Calculated properties

* beta-Si3N4 [P63/m], interstitial Na atom (Na_i), charge +1: hybrid DFT (HSE06) sodium–nitrogen distance for the 6 closest nitrogen neighbors 2.48 Å